Simulation summary

With r2SCAN, we obtain for Sc$_{2}$ZnGeO$_{6}$ in R3 a second-order elastic constant C$_{11}$ of 306 GPa, a second-order elastic constant C$_{12}$ of 152 GPa, a second-order elastic constant C$_{13}$ of 79.3 GPa, a second-order elastic constant C$_{33}$ of 204 GPa, a second-order elastic constant C$_{44}$ of 62.0 GPa and a second-order elastic constant C$_{14}$ of 17.7 GPa.